Computed values

DFT (r2SCAN) gives TaWGe2Si2 (space group No. 123) an electronic density of states near the Fermi level (within about 0.2 eV) of 0.222 states/eV per atom, an arithmetic mean of the Voigt and Reuss shear moduli of 161.1 GPa, a Hill Young's modulus EH of 378.1 GPa, an elastic tensor component C11 of 330.7 GPa, an elastic tensor component C12 of 132.8 GPa and an elastic tensor component C13 of 95.52 GPa.